DFT results

According to GGA-PBEsol, Ga₂In₃As₅ (R3m) (-1.5% biaxial strain parallel to (0001)) has a lowest optical phonon at the zone centre (negative if imaginary) of 32.30 cm⁻¹. According to WC, rocksalt strontium monoxide (Fm3̄m) (+2.4% shear deformation between [001] and [110]) has a lowest optical phonon at the zone centre (negative if imaginary) of 219.7 cm⁻¹. At the r²SCAN level, SnLa₂MgO₆ (R3̄) (uniaxially strained by +2.4% along [0001], zero transverse strain) shows a lowest optical phonon at the zone centre (negative if imaginary) of -48.05 cm⁻¹, a mean electronic relative permittivity of 4.263, a long-wavelength refractive index (mean over directions) of 2.065 and a birefringence (extraordinary less ordinary index) of -0.070. At the rVV10 level, galena (PbS) (Fm-3m) (+1.5% uniaxial strain along [110]) shows a lowest optical phonon at the zone centre (negative if imaginary) of 44.28 cm⁻¹. According to SevenNet-0 (machine-learned potential), BiZrY (P4/nmm) has a lowest optical phonon at the zone centre (negative if imaginary) of 49.18 cm⁻¹. According to r²SCAN, TaSi (I4₁md) has a lowest optical phonon at the zone centre (negative if imaginary) of 102.3 cm⁻¹. At the r²SCAN level, W₂TiC₂ (Immm) shows a lowest optical phonon at the zone centre (negative if imaginary) of 152.5 cm⁻¹. According to SevenNet-l3i5 (machine-learned potential), MoTi₅ (P1̄) has a lowest optical phonon at the zone centre (negative if imaginary) of 66.61 cm⁻¹. At the HSE06 level, Sc2SeS (R3m) shows a lowest optical phonon at the zone centre (negative if imaginary) of 168.4 cm⁻¹. According to PET-MAD-S 1.6 (machine-learned potential), Ga₅B₃P₈ (R3m) has a lowest optical phonon at the zone centre (negative if imaginary) of 51.30 cm⁻¹, a mean lattice thermal conductivity at 300 K of 34.66 W/(m K), a lattice thermal conductivity across the c axis at 300 K of 37.34 W/(m K), a lattice thermal conductivity along the c axis at 300 K of 29.31 W/(m K) and a mean lattice thermal conductivity at 300 K with a single isotope of each element of 36.75 W/(m K). According to HISS, D03 Fe₃Ge (remark: doubtful: the run may have ended in a false, metastable or unconverged electronic or spin state) has a lowest optical phonon at the zone centre (negative if imaginary) of 163.8 cm⁻¹. At the SevenNet-l3i5+D3(BJ) (machine-learned potential) level, Al₂Mg₂Se₅ (P3̄m1) shows a lowest optical phonon at the zone centre (negative if imaginary) of 37.64 cm⁻¹. At the PET-OMat-S (machine-learned potential) level, Zr4PdAu (P4/mmm) shows a lowest optical phonon at the zone centre (negative if imaginary) of 62.33 cm⁻¹. At the HSE06+D3 level, GaBr₂I (C2/m) (pressure: 2 GPa) shows a lowest optical phonon at the zone centre (negative if imaginary) of 17.03 cm⁻¹. At the r²SCAN level, Ca2LaBiO6 (R-3) shows a lowest optical phonon at the zone centre (negative if imaginary) of 125.9 cm⁻¹. At the GGA-PBEsol level, B19 AuTi (Pmma) (-3% biaxial strain parallel to (100)) shows a lowest optical phonon at the zone centre (negative if imaginary) of 64.22 cm⁻¹. According to GGA-PBEsol, 3R-silver indium oxide (-2.4% uniaxial deformation along [11̄00]) has a lowest optical phonon at the zone centre (negative if imaginary) of 82.42 cm⁻¹. According to optB88-vdW, D022 HfAl3 (I4/mmm) has a lowest optical phonon at the zone centre (negative if imaginary) of 122.4 cm⁻¹. According to r²SCAN, Pt₃Mo (Pmmn) (-0.8% biaxial strain parallel to (100)) has a lowest optical phonon at the zone centre (negative if imaginary) of 88.49 cm⁻¹. At the MACE-MPA-0 (machine-learned potential) level, TaLaBa₂O₆ (R3̄) (+2.4% biaxial strain parallel to (101̄0)) shows a lowest optical phonon at the zone centre (negative if imaginary) of 53.88 cm⁻¹. At the GGA-PBEsol level, PbVO₂ (R3̄m) shows a lowest optical phonon at the zone centre (negative if imaginary) of 33.46 cm⁻¹. At the GGA-PBEsol level, Ba4N2HI (R-3m) (+0.75% uniaxial strain along [0001]) shows a lowest optical phonon at the zone centre (negative if imaginary) of 21.01 cm⁻¹. According to r²SCAN, ScLaCN₂O₂ (P3m1) has a lowest optical phonon at the zone centre (negative if imaginary) of 124.5 cm⁻¹. According to PET-OMAD-S (machine-learned potential), InCuPt₂ (I4/mmm) has a lowest optical phonon at the zone centre (negative if imaginary) of 94.09 cm⁻¹. According to PET-MAD-S 1.6 (machine-learned potential), Al₅CuTi₂ (Cmmm) has a lowest optical phonon at the zone centre (negative if imaginary) of 138.2 cm⁻¹. According to HSE06, Hg₂CdSTe₂ (C222) has a lowest optical phonon at the zone centre (negative if imaginary) of -32.88 cm⁻¹. At the PBE0-1/3 level, Cu₂SiS₃ (Cmc2₁) (-3% (001) biaxial strain, out-of-plane dimension fixed) shows a lowest optical phonon at the zone centre (negative if imaginary) of 66.73 cm⁻¹. According to GGA-PBEsol, BiOsNb (F4̄3m) has a lowest optical phonon at the zone centre (negative if imaginary) of 161.2 cm⁻¹ and a birefringence (extraordinary less ordinary index) of 0.000. At the GGA-PBEsol level, IrCsO₂ (P3̄m1) shows a lowest optical phonon at the zone centre (negative if imaginary) of 36.79 cm⁻¹, a mean electronic relative permittivity of 7.563, a long-wavelength refractive index (mean over directions) of 2.750 and a birefringence (extraordinary less ordinary index) of -0.268. According to HSE06, CaLa2SnN (P4/mmm) has a lowest optical phonon at the zone centre (negative if imaginary) of 88.63 cm⁻¹. At the GGA-PBEsol level, Cu₄PtRh (P4/mmm) shows a lowest optical phonon at the zone centre (negative if imaginary) of 81.79 cm⁻¹, a resistivity from phonons at 300 K (in the basal plane) of 6.683 μΩ cm, a resistivity from phonons at 300 K (along c) of 12.95 μΩ cm, an electron-phonon coupling constant λ of 0.248 and an electrons' mean free path at 300 K of 12.13 nm. According to GGA-PBEsol, HgAu₂GeS₂Te₂ (C2) has a lowest optical phonon at the zone centre (negative if imaginary) of 25.05 cm⁻¹.